Calculated properties

tetragonal Mo₂FeB₂ in P4/mbm, #127 / r²SCAN / compression modulus 288 GPa
fcc Ni / PBE / compression modulus 199 GPa; vs measured: bulk modulus 177.3 GPa (fcc)
orthorhombic W₂CrB₆ in Cmcm, #63 / r²SCAN / compression modulus 305 GPa
nitratine (NaNO₃) / r²SCAN+rVV10 / compression modulus 36 GPa; vs measured: bulk modulus 26.7 GPa
hexagonal Hf₃NiCu₂Ga₃ in P6̄2m, #189 / r²SCAN / compression modulus 152 GPa
half-Heusler NbCoSb / r²SCAN / compression modulus 168 GPa
orthorhombic TiCoAl₂ in Cmcm, #63 / r²SCAN / compression modulus 142 GPa
rhombohedral Ce₂Co₅B₂ in R3̄m, #166 / PBE / compression modulus 172 GPa
orthorhombic LiCaF₃ in Pnma, #62 / r²SCAN / compression modulus 76 GPa
B1 TlCl / r²SCAN+rVV10 / compression modulus 25 GPa; vs measured: TlCl (Pm-3m): bulk modulus 24 GPa (adiabatic)
Na2TiWO4 in Pmma / r²SCAN / compression modulus 170 GPa
CrIr2Zn in P63/mmc, no spin / r²SCAN / compression modulus 263 GPa
tetragonal WReAlSi₃ in P4mm, #99 / r²SCAN / compression modulus 229 GPa
monoclinic GdScTa₂B₆ in Pm, #6 / r²SCAN / compression modulus 195 GPa
half-Heusler ThPtSn / r²SCAN+rVV10 / compression modulus 121 GPa
orthorhombic CrNiGe in Pnma, #62 / r²SCAN / compression modulus 133 GPa
tetragonal AcCuSn in I4₁md, #109 / r²SCAN / compression modulus 66 GPa
orthorhombic KCaSiB₇ in Pmc2₁, #26 / r²SCAN / compression modulus 122 GPa
monoclinic Ag₂AuSbTe₃ in Cc, #9 / r²SCAN+rVV10 / compression modulus 34 GPa
GdYb2SnN in P4/mmm / r²SCAN / compression modulus 80 GPa
TlNbO3 in Fd-3m / r²SCAN+rVV10 / compression modulus 142 GPa
Ni5ZnAl2 in Pmm2 / r²SCAN / compression modulus 187 GPa
monoclinic TbB₃O₆ in P2₁, #4 / PBE / compression modulus 135 GPa
NbNi2 in Fd-3m / r²SCAN / compression modulus 224 GPa